r2SCAN predicts that In₅GaAsP₃Sb₂ (P1) has a D_calc of 5.204 g/cm^3, an average nearest-neighbor distance of 2.555 Å, a cell parameter a of 6.078 Å, a unit cell dimension b of 6.079 Å, a c-axis lattice parameter of 9.602 Å and an average bond length from P to its 4 closest atoms of 2.551 Å.
r2SCAN gives ZrCr2Mn (F-43m) a D_calc of 7.748 g/cm^3, an average nearest-neighbor distance of 2.592 Å, a cell parameter a of 5.986 Å and a Zr-site bond length averaged over the 8 nearest neighbours of 2.592 Å.
PBEsol gives Mn₃MoCo₄ (I4/mmm) (remark: doubtful) a D_calc of 9.392 g/cm^3, an average nearest-neighbor distance of 2.494 Å, a cell parameter a of 4.991 Å, a c-axis lattice parameter of 7.048 Å, an average bond length from Mo to its 12 closest atoms of 2.494 Å and an average bond length from Mn to its 12 closest atoms of 2.494 Å.
r2SCAN gives BeCdO₂ (P-4m2) a D_calc of 5.946 g/cm^3, an average nearest-neighbor distance of 1.823 Å, a cell parameter a of 2.982 Å, a c-axis lattice parameter of 4.817 Å and a shortest distance between cadmium and a neighbouring atom of 2.169 Å.
r2SCAN gives Cu₃PdNi₄ (R-3m) a D_calc of 9.632 g/cm^3, an average nearest-neighbor distance of 2.524 Å, a cell parameter a of 5.048 Å, a c-axis lattice parameter of 12.47 Å, an average bond length from Pd to its 12 closest atoms of 2.531 Å and an average bond length from Cu to its 12 closest atoms of 2.531 Å.
r2SCAN predicts that SrPdZnAl₂ (I4mm) has a D_calc of 5.106 g/cm^3, an average nearest-neighbor distance of 2.697 Å, a cell parameter a of 4.278 Å, a c-axis lattice parameter of 11.14 Å and a Pd-site bond length averaged over the 5 nearest neighbours of 2.552 Å.
r2SCAN gives Cs₂ThBr₃Cl₂I (Fmm2) a D_calc of 4.228 g/cm^3, an average nearest-neighbor distance of 3.057 Å, a cell parameter a of 11.10 Å, a unit cell dimension b of 11.53 Å, a c-axis lattice parameter of 11.48 Å and an avg. NN distance (Br) of 2.848 Å.
r2SCAN predicts that Cs₄BaSr₃As₂Sb₂ (Fmm2) has a D_calc of 3.974 g/cm^3, an average nearest-neighbor distance of 3.386 Å, a cell parameter a of 11.30 Å, a unit cell dimension b of 11.37 Å, a c-axis lattice parameter of 17.24 Å and an average bond length from Sr to its 4 closest atoms of 3.253 Å.
r2SCAN gives LiAg2Cu2 (Cmcm) a D_calc of 8.168 g/cm^3, an average nearest-neighbor distance of 2.610 Å, a cell parameter a of 3.839 Å, a unit cell dimension b of 19.30 Å, a c-axis lattice parameter of 3.838 Å and an average bond length from Ag to its 12 closest atoms of 2.796 Å.
r2SCAN gives VMo₅Al₂ (P-4m2) a D_calc of 8.159 g/cm^3, an average nearest-neighbor distance of 2.521 Å, a cell parameter a of 4.939 Å, a c-axis lattice parameter of 4.878 Å and a V-site bond length averaged over the 14 nearest neighbours of 2.858 Å.
r2SCAN predicts that PtAu₂Zn (I-4m2) has a D_calc of 17.02 g/cm^3, an average nearest-neighbor distance of 2.816 Å, a cell parameter a of 4.027 Å, a c-axis lattice parameter of 7.878 Å and a Pt-site bond length averaged over the 12 nearest neighbours of 2.827 Å.
r2SCAN gives MgHg₃Te₄ (P-43m) a D_calc of 6.724 g/cm^3, an average nearest-neighbor distance of 2.818 Å, a cell parameter a of 6.547 Å, an average bond length from Hg to its 4 closest atoms of 2.847 Å and an average bond length from Mg to its 4 closest atoms of 2.801 Å.
r2SCAN gives Na₄BaP₂ (R-3m) a D_calc of 2.735 g/cm^3, an average nearest-neighbor distance of 2.950 Å, a cell parameter a of 4.882 Å, a c-axis lattice parameter of 25.70 Å and a P-site bond length averaged over the 10 nearest neighbours of 3.145 Å.
r²SCAN+rVV10 predicts that Zn₂MoWS₈ (P2) has a D_calc of 4.512 g/cm^3, an average nearest-neighbor distance of 2.274 Å, a cell parameter a of 5.574 Å, a unit cell dimension b of 7.720 Å, a c-axis lattice parameter of 5.735 Å and an angle β between the conventional lattice vectors a and c of 95.84 deg.
HSE06 predicts that LaMoN3 (Ama2) has a D_calc of 5.710 g/cm^3, an average nearest-neighbor distance of 1.966 Å, a cell parameter a of 3.944 Å, a unit cell dimension b of 14.25 Å, a c-axis lattice parameter of 5.731 Å and a La-site bond length averaged over the 6 nearest neighbours of 2.538 Å.
r2SCAN predicts that zinc-blende GeC has a D_calc of 5.899 g/cm^3, an average nearest-neighbor distance of 1.978 Å, a cell parameter a of 4.568 Å and a shortest distance between germanium and a neighbouring atom of 1.978 Å.
r2SCAN predicts that LiIrSe₂ (P-3m1) has a D_calc of 8.187 g/cm^3, an average nearest-neighbor distance of 2.579 Å, a cell parameter a of 3.807 Å and a Li-site bond length averaged over the 8 nearest neighbours of 2.780 Å.
r2SCAN gives CaMgGe₃ (Pmn2₁) a D_calc of 3.821 g/cm^3, an average nearest-neighbor distance of 2.620 Å, a cell parameter a of 4.305 Å, a unit cell dimension b of 8.290 Å, a c-axis lattice parameter of 6.873 Å and an average bond length from Ge to its 4 closest atoms of 2.586 Å.
r²SCAN+rVV10 predicts that CrAlS₃ (Cmc2₁) has a D_calc of 3.014 g/cm^3, an average nearest-neighbor distance of 2.267 Å, a cell parameter a of 3.596 Å, a unit cell dimension b of 18.40 Å, a c-axis lattice parameter of 5.832 Å and an average distance from the S site to its first coordination shell of 2.360 Å.
In the lab, Ni2B (I4/mcm) shows a density of 7.9 g/cm³ (CuAl2 type) and a = 4.99, c = 4.244 Å (CuAl2 type). r2SCAN predicts that Ni₂B (I4/mcm) has a D_calc of 8.323 g/cm^3, an average nearest-neighbor distance of 2.111 Å, a cell parameter a of 4.927 Å, a c-axis lattice parameter of 4.215 Å and a Ni-site bond length averaged over the 15 nearest neighbours of 2.446 Å.
r2SCAN predicts that W₄CuAgAl₆ (C2/m) has a D_calc of 9.945 g/cm^3, an average nearest-neighbor distance of 2.665 Å, a cell parameter a of 7.977 Å, a unit cell dimension b of 7.264 Å, a c-axis lattice parameter of 6.462 Å and an angle β between the conventional lattice vectors a and c of 107.6 deg.
r2SCAN predicts that BaNi₃Cu₂ (P6/mmm) has a D_calc of 7.976 g/cm^3, an average nearest-neighbor distance of 2.556 Å, a cell parameter a of 5.202 Å, a c-axis lattice parameter of 3.913 Å and a Cu-site bond length averaged over the 6 nearest neighbours of 2.466 Å.
rVV10 predicts that MoSeTe (P3m1) has a D_calc of 7.045 g/cm^3, an average nearest-neighbor distance of 2.651 Å, a cell parameter a of 3.462 Å, a c-axis lattice parameter of 6.870 Å and a Mo-site bond length averaged over the 6 nearest neighbours of 2.687 Å.
r²SCAN+D3(BJ) gives SiCl₃Br (Pmn2₁) a D_calc of 2.370 g/cm^3, an average nearest-neighbor distance of 2.056 Å, a cell parameter a of 7.672 Å, a unit cell dimension b of 6.440 Å, a c-axis lattice parameter of 6.080 Å and a Si-site bond length averaged over the 4 nearest neighbours of 2.064 Å.
r2SCAN predicts that ZrTaVSi6 (P2) has a D_calc of 6.252 g/cm^3, an average nearest-neighbor distance of 2.540 Å, a cell parameter a of 4.747 Å, a unit cell dimension b of 6.579 Å, a c-axis lattice parameter of 4.795 Å and an angle β between the conventional lattice vectors a and c of 119.3 deg.
r2SCAN gives Zr₂VTiSi₄ (Pm) a D_calc of 5.153 g/cm^3, an average nearest-neighbor distance of 2.519 Å, a cell parameter a of 5.126 Å, a unit cell dimension b of 3.699 Å, a c-axis lattice parameter of 6.694 Å and an angle β between the conventional lattice vectors a and c of 92.09 deg.
PBEsol gives PrRhSi (P4/nmm) a D_calc of 7.906 g/cm^3, an average nearest-neighbor distance of 2.627 Å, a cell parameter a of 4.037 Å, a c-axis lattice parameter of 7.006 Å and a Rh-site bond length averaged over the 4 nearest neighbours of 2.426 Å.
r2SCAN gives Nb₃In (Cmcm) a D_calc of 8.718 g/cm^3, an average nearest-neighbor distance of 2.819 Å, a cell parameter a of 6.374 Å, a unit cell dimension b of 9.781 Å, a c-axis lattice parameter of 4.809 Å and a shortest distance between indium and a neighbouring atom of 2.863 Å.
r2SCAN gives TaRu₃AlZn (I4/mmm) a D_calc of 11.25 g/cm^3, an average nearest-neighbor distance of 2.624 Å, a cell parameter a of 4.369 Å, a c-axis lattice parameter of 17.84 Å, an average bond length from Al to its 14 closest atoms of 2.807 Å and an average bond length from Zn to its 14 closest atoms of 2.803 Å.
r2SCAN gives MoRu₂IrAl₂ (I4mm) a D_calc of 10.98 g/cm^3, an average nearest-neighbor distance of 2.589 Å, a cell parameter a of 4.187 Å, a c-axis lattice parameter of 18.79 Å, an average bond length from Ir to its 13 closest atoms of 2.748 Å and an average bond length from Ru to its 13 closest atoms of 2.754 Å.
r2SCAN gives RbHgAlF₆ (P312) a D_calc of 4.490 g/cm^3, an average nearest-neighbor distance of 1.983 Å, a cell parameter a of 5.632 Å, a c-axis lattice parameter of 5.749 Å and an Al-site bond length averaged over the 6 nearest neighbours of 1.818 Å.
r2SCAN predicts that Cu₂InBSe₄ (I-4) has a D_calc of 5.733 g/cm^3, an average nearest-neighbor distance of 2.241 Å, a cell parameter a of 5.513 Å, a c-axis lattice parameter of 10.84 Å and an In-site bond length averaged over the 4 nearest neighbours of 2.595 Å.